Calculated properties

Task: estimate the PBE+D3(BJ) result for orthorhombic Cd2SeSO8 (space group Amm2) ((001) in-plane biaxial strain of +1.6%).
Answer: theoretical band gap 2.06 eV

Task: estimate the DFT (PBEsol) result for HfZrN2 (space group P4/mmm).
Answer: elastic constant C13 104.6 GPa, elastic constant C33 626.0 GPa, elastic constant C44 123.6 GPa, Poisson's ratio (Hill average) 0.249, longitudinal speed of sound in a polycrystal 6.876 km/s and transverse speed of sound in a polycrystal 3.973 km/s